Simulation summary

* Sr2ZnP2 [Ibam]: DFT-r2SCAN atomic volume 25.1 A^3/atom
* C1 Ge1 Si2 [Pmn2₁]: DFT-HSE06 (remark: doubtful: it includes the strain energy of another functional's geometry) formation enthalpy 0.26 eV per atom
* Ca1 Ge1 Sr1 [P4/nmm]: LAK directionally averaged hole effective mass (harmonic mean) 0.438 m_e
* Co3 Ge2 Sn1 [P6/mmm]: AM05 electronic DOS in a window of about ±0.4 eV centered on the Fermi energy 0.588 states/eV per atom
* Li₂PbO₃ (lithium metaplumbate) [C2/c], (010) slab, thickness t = 13.9 Å: HSEsol IP 6.39 eV
* Na2 Pt1 S2(010) slab [Immm], thickness t = 16.5 Å: DFT-r2SCAN IP 4.91 eV
* C2 Hf1 N2 Nb3 [Cm]: PET-MAD-S 1.6 (machine-learned potential) atomic volume 11.2 A^3/atom
* B1 Ca2 Rh6(111) slab [Fm-3m], thickness t = 4.7 Å: DFT-r2SCAN specific surface energy 1.56 J/m²
* Ga1 Pt1 Rh2 Sc4 [R-3m], neutral scandium vacancy defect (14-fold site), 32-atom supercell, referenced to the pure elements: DFT-PBEsol E_form 1.78 eV
* Al3 V5(100) slab [I4/mmm], thickness t = 7.3 Å: DFT-HSE06 electronic DOS in a window of about ±0.2 eV centered on the Fermi energy 0.529 states/eV per atom
* Ba1 Bi1 Hg1 Rb1(110) slab [F-43m], thickness t = 11.9 Å: HSE03 (remark: doubtful: it includes the strain energy of another functional's geometry) specific surface energy 0.27 J/m²
* wakefieldite (yttrium orthovanadate), bromine atom occupying an oxygen lattice site, sublattice concentration 1/24: DFT-HSE06 calculated gap between the highest occupied and lowest unoccupied levels 2.470 eV, net spin magnetisation per cell 1 Bohr magnetons, maximum atom-resolved spin moment 0.909 Bohr magnetons